DFT results

CaLaBi (I4/mmm) was studied in r2SCAN+rVV10, where its L* equals 67, its CIELAB a* equals 2, its b* coordinate in CIELAB colour space equals -4 and its C* (CIELAB color) equals 5. Within r2SCAN meta-GGA, LaCo$_{2}$B$_{6}$ (Immm) is found to have a L* of 74, a CIELAB a* of 2, a b* coordinate in CIELAB colour space of 8 and a C* (CIELAB color) of 8. Pd$_{7}$As (Fm-3m) was studied in r2SCAN meta-GGA, where its L* equals 85, its CIELAB a* equals -2, its b* coordinate in CIELAB colour space equals 3 and its C* (CIELAB color) equals 4. Within r2SCAN meta-GGA, Ba$_{2}$PtAg (P2$_{1}$/m) is found to have a L* of 69, a CIELAB a* of 5, a b* coordinate in CIELAB colour space of 3 and a C* (CIELAB color) of 6. Within r2SCAN meta-GGA, Co$_{2}$SiP (P2$_{1}$/c) is found to have a L* of 76, a CIELAB a* of 0.00, a b* coordinate in CIELAB colour space of 7 and a C* (CIELAB color) of 7. Within r2SCAN meta-GGA, RhPdCu$_{3}$ (Cm) is found to have a L* of 85, a CIELAB a* of 1, a b* coordinate in CIELAB colour space of 4 and a C* (CIELAB color) of 4. Within r2SCAN meta-GGA, Cu$_{2}$IrIn (P4/mmm) is found to have a L* of 77, a CIELAB a* of 5, a b* coordinate in CIELAB colour space of 0.00 and a C* (CIELAB color) of 5. YSi (Cmcm) was studied in r2SCAN meta-GGA, where its L* equals 71, its CIELAB a* equals 0.00, its b* coordinate in CIELAB colour space equals -2 and its C* (CIELAB color) equals 2. Within r2SCAN meta-GGA, YRhZnGe2 (I-4m2) is found to have a L* of 75, a CIELAB a* of 4, a b* coordinate in CIELAB colour space of 5 and a C* (CIELAB color) of 6. Within r2SCAN meta-GGA, SrRh3Si2 (P6/mmm) is found to have a L* of 83, a CIELAB a* of -5, a b* coordinate in CIELAB colour space of 9 and a C* (CIELAB color) of 10. Y$_{3}$PdO (Cmcm) was studied in r2SCAN meta-GGA, where its L* equals 78, its CIELAB a* equals -2, its b* coordinate in CIELAB colour space equals 19 and its C* (CIELAB color) equals 20. Y$_{3}$Rh$_{2}$Ir$_{7}$ (R-3m) was studied in r2SCAN meta-GGA, where its L* equals 84, its CIELAB a* equals -2, its b* coordinate in CIELAB colour space equals 5 and its C* (CIELAB color) equals 6. Within r2SCAN meta-GGA, Mg$_{3}$NiRu$_{2}$Sn$_{3}$ (P-62m) is found to have a L* of 70, a CIELAB a* of 6, a b* coordinate in CIELAB colour space of 2 and a C* (CIELAB color) of 6. ScRhAl (P-62m) was studied in r2SCAN meta-GGA, where its L* equals 76, its CIELAB a* equals 3, its b* coordinate in CIELAB colour space equals -4 and its C* (CIELAB color) equals 6. Within r2SCAN meta-GGA, Pt4Cu2In2B (I4/mmm) is found to have a L* of 76, a CIELAB a* of -2, a b* coordinate in CIELAB colour space of -4 and a C* (CIELAB color) of 4. Within r2SCAN meta-GGA, YPtCu$_{4}$ (F-43m) is found to have a L* of 73, a CIELAB a* of 10, a b* coordinate in CIELAB colour space of -8 and a C* (CIELAB color) of 13. FeAl$_{2}$B$_{2}$ (P4/mbm) was studied in r2SCAN meta-GGA, where its L* equals 71, its CIELAB a* equals 4, its b* coordinate in CIELAB colour space equals -4 and its C* (CIELAB color) equals 5. Within r2SCAN meta-GGA, V$_{3}$GaN (Pm-3m) is found to have a L* of 76, a CIELAB a* of 0.00, a b* coordinate in CIELAB colour space of -1 and a C* (CIELAB color) of 1. La$_{2}$AgZn$_{3}$In$_{4}$ (P-4m2) was studied in r2SCAN meta-GGA, where its L* equals 79, its CIELAB a* equals 1, its b* coordinate in CIELAB colour space equals 2 and its C* (CIELAB color) equals 2. BaMg10Ag2 (Fmmm) was studied in r2SCAN meta-GGA, where its L* equals 91, its CIELAB a* equals 0.00, its b* coordinate in CIELAB colour space equals 1 and its C* (CIELAB color) equals 1. Within r2SCAN meta-GGA, Y$_{2}$Pt$_{4}$GeSi$_{3}$ (P-4m2) is found to have a L* of 74, a CIELAB a* of 1, a b* coordinate in CIELAB colour space of 12 and a C* (CIELAB color) of 12. CaMgPtGa$_{2}$ (Imm2) was studied in r2SCAN meta-GGA, where its L* equals 83, its CIELAB a* equals -2, its b* coordinate in CIELAB colour space equals 6 and its C* (CIELAB color) equals 6. Within r2SCAN meta-GGA, LaCeCu$_{2}$Ge$_{2}$ (P-3m1) is found to have a L* of 72, a CIELAB a* of 3, a b* coordinate in CIELAB colour space of 5 and a C* (CIELAB color) of 6. LaPt5Sb (R-3) was studied in r2SCAN meta-GGA, where its L* equals 81, its CIELAB a* equals -1, its b* coordinate in CIELAB colour space equals 1 and its C* (CIELAB color) equals 1. Ca$_{3}$Pt$_{2}$Si$_{4}$ (C2/m) was studied in r2SCAN meta-GGA, where its L* equals 72, its CIELAB a* equals 5, its b* coordinate in CIELAB colour space equals 2 and its C* (CIELAB color) equals 6. Within r2SCAN meta-GGA, LaPdCuGa$_{2}$ (P4/nmm) is found to have a L* of 82, a CIELAB a* of 3, a b* coordinate in CIELAB colour space of 10 and a C* (CIELAB color) of 10. Within r2SCAN meta-GGA, Pd$_{2}$TaAl (P4/mmm) is found to have a L* of 77, a CIELAB a* of 2, a b* coordinate in CIELAB colour space of 17 and a C* (CIELAB color) of 17. Ca$_{6}$AgGa$_{2}$ (P4$_{2}$/mnm) was studied in r2SCAN meta-GGA, where its L* equals 85, its CIELAB a* equals 2, its b* coordinate in CIELAB colour space equals 2 and its C* (CIELAB color) equals 2. Within r2SCAN meta-GGA, YMgPd$_{4}$Al$_{2}$ (R-3m) is found to have a L* of 81, a CIELAB a* of 8, a b* coordinate in CIELAB colour space of 15 and a C* (CIELAB color) of 17. Within r2SCAN meta-GGA, YScPtCu (Amm2) is found to have a L* of 77, a CIELAB a* of 1, a b* coordinate in CIELAB colour space of 8 and a C* (CIELAB color) of 8. Within r2SCAN meta-GGA, LaRhGe$_{2}$ (Immm) is found to have a L* of 74, a CIELAB a* of -3, a b* coordinate in CIELAB colour space of 3 and a C* (CIELAB color) of 4. CaAu$_{8}$Sn$_{2}$ (Immm) was studied in r2SCAN meta-GGA, where its L* equals 87, its CIELAB a* equals 0.00, its b* coordinate in CIELAB colour space equals 5 and its C* (CIELAB color) equals 5.